According to HSE, a complex of a Ga-site vacancy and substitutional Be on the Ga site in gallium antimonide has a (-2/-3) charge transition level above the VBM of 0.38 eV and a (-2/-3) charge transition level below the CBM of 0.37 eV.

At the r²SCAN level, a (100) slab of nickel cobalt sulfide [Fd-3m] (a half-occupied layer of Ni termination above 2 S) shows an electron work function of 5.30 eV.

At the r²SCAN level, a (10-10) slab of titanium phosphide [P63/mmc] (P (out of Ti2P) termination above 2 Ti (out of Ti2P) and 2 P) shows a γ_surf of 1.38 J/m^2.

At the r²SCAN level, a (10-11) slab of Ta2CoAl3 [R-3m] (Ta termination above Al) shows an electron work function of 4.19 eV.

At the r²SCAN level, Lu2BiO2 [I4/mmm] shows a shortest Lu–O bond length of 2.18 Å and a shortest Lu–Bi bond length of 3.49 Å.

At the HSE level, the (100) surface of Li4P2O8·4H2O [P21/c] (ending in H over LiO, from the bulk band edges) shows a VBM depth below vacuum of 7.03 eV.

At the r²SCAN level, a (110) slab of HfRh3B [Pm-3m] (a half-occupied layer of Rh termination above HfRhB) shows a γ_surf of 2.35 J/m^2.

At the HSE level, a complex of substitutional W on the Hf site and substitutional C on the O site in m-hafnium oxide (remark: some electrons of C_O–W_Hf(-4) may be the host's own; C_O–W_Hf can rearrange into a lower defect) shows a (-3/-4) charge transition level above the VBM of 5.62 eV and a (-3/-4) charge transition level below the CBM of 0.07 eV.

At the r2SCAN+rVV10 level, Co2TaTe3 [P21/m] shows an exfoliation energy of 23.7 meV Å⁻², a layer exfoliation energy (ΔE_exf) of 78 meV per atom, a single-layer electronic density of states at the Fermi energy of 0.33 per eV per atom, a work function of the layer of 4.47 eV and a single-layer total magnetization of 0.63 μB per formula unit.

At the r2SCAN with HSE06 band edges level, O vacancy in CaSb10O10S6 [C2/c] (site 8f at 0.02 0.17 0.48) (remark: further charges may be stable; The perfect crystal gains by a distortion that a defect or a carrier set off in another calculation, so it is probably unstable at 0 K, and these numbers are for the undistorted form) shows a (+2/0) charge transition level above the VBM of 1.18 eV and a (+2/0) charge transition level below the CBM of 1.32 eV.

According to r2SCAN+rVV10, a randomly mixed alloy of CdTe0.375Se0.625 [P63mc] has a mean nearest-neighbour Cd–Se distance of 2.66 Å and a mean nearest-neighbour Cd–Te distance of 2.80 Å.

According to HSE, a complex of substitutional Mn on the Ga site and substitutional C on the Ga site in gallium nitride has a binding energy ((C_Ga–Mn_Ga)⁺³ from C_Ga⁺¹ + Mn_Ga⁺², positive = bound) of 0.25 eV, a binding energy ((C_Ga–Mn_Ga)⁺² from C_Ga⁺¹ + Mn_Ga⁺¹, positive = bound) of 0.22 eV, a binding energy ((C_Ga–Mn_Ga)⁺¹ from C_Ga⁺¹ + Mn_Ga⁰, positive = bound) of 0.38 eV and a binding energy ((C_Ga–Mn_Ga)⁰ from C_Ga⁺¹ + Mn_Ga⁻¹, positive = bound) of 0.81 eV.

At the r2SCAN+rVV10 with HSE06 band edges level, substitutional P on the S site in RbYS2 [R-3m] shows a (0/-1) charge transition level above the VBM of 1.35 eV and a (0/-1) charge transition level below the CBM of 1.91 eV.

According to r2SCAN+rVV10 with HSE06 band edges, a Te-site vacancy in Te2O3F2 [P-1] (Wyckoff position 2i (0.12, 0.4, 0.22), at the chemical potential limit that most favours the defect) has a formation energy E_f of the defect with charge +2 for a Fermi level at the top of the valence band of 3.79 eV, a formation energy E_f of the defect with charge 0 for a Fermi level at the top of the valence band of 4.67 eV, a formation energy E_f of the defect with charge -1 for a Fermi level at the top of the valence band of 6.83 eV, a formation energy E_f of the defect with charge -2 for a Fermi level at the top of the valence band of 8.99 eV, a formation energy E_f of the defect with charge -3 for a Fermi level at the top of the valence band of 10.72 eV and a formation energy E_f of the defect with charge -4 for a Fermi level at the top of the valence band of 12.78 eV.

According to r²SCAN, a (110) slab of FeSi-type PdGa (Ga termination above PdGa) has a directionally averaged tensile surface stress of 1.5 N/m.

At the HSE level, a randomly mixed alloy of Er0.25Gd0.75VO4 [I41/amd] (remark: 4f levels left out) shows a calculated electronic band gap of 4.51 eV.